{"formula": "Ti_3 cluster adsorbed on Ag(111)", "case": "most stable structure located, not reacted with the substrate", "xc": "RPBE", "remark": "the same calculation in r2SCAN+rVV10 missed its lab check", "binding energy per atom against isolated adatoms (positive if bound) [eV]": 1.01, "energy to detach one atom as an isolated adatom [eV]": 1.80, "energy per atom relative to the bulk metal [eV]": 1.65, "binding energy per atom against free atoms (positive if bound) [eV]": 3.16}
{"formula": "3-atom Co cluster on the bare m-ZrO₂(-111) surface", "case": "most stable structure located, not reacted with the substrate", "xc": "r2SCAN+rVV10", "remark": "this method missed its lab check; rests on an intact structure that is metastable against reacting with the surface", "binding energy per atom against isolated adatoms (positive if bound) [eV]": 0.92, "energy to detach one atom as an isolated adatom [eV]": 1.40}